Computed values

La2YTi3O9 (space group P-3m1, no. 164), at 2 GPa by GGA-PBE → density of states within about 0.4 eV of the Fermi level 0.417 states/eV per atom
Pb5S2Se3 (space group C2/m, no. 12) by GGA-PBEsol (remark: doubtful) → hole mass (harmonic mean over directions) 0.115 m_e
LiLaIn6 (space group P4/mmm, no. 123), +1% uniaxial strain along [110] by MACE-MPA-0 (machine-learned potential) → volume 25.6 Å³ per atom
Pt4GeSi3 (space group Pm, no. 6) by PW91 → density of states within about 0.2 eV of the Fermi level 0.250 states/eV per atom